Calculated properties

compound & symmetry & system & functional & result \\
\hline
FeAl6 & No. 63 & Sn substituting for Fe, 16.7% Sn doping & SCAN+rVV10 & density of states within about 0.4 eV of the Fermi level 0.407 states/eV per atom \\
Fe7Co & No. 139 & Ni substituting for Fe (site 1 of 3), substitution level 1/28 & GGA-PBEsol & density of states within about 0.4 eV of the Fermi level 0.897 states/eV per atom; spin polarisation near the Fermi level 11.13 %; net spin moment of the cell 70.65 μB; largest spin moment on one atom 2.510 μB \\